At the LDA level, a bilayer of WSSe (Se-W-S from the bottom) on WSSe (S-W-Se from the bottom) in AbA AbA stacking (at -2% biaxial strain, sites lettered from the bottom, anions in capitals) (remark: not checked against measurements) shows an energy relative to AbA BcB stacking of 55.63 meV per unit cell and an interlayer spacing between the facing atomic planes of 3.827 Å.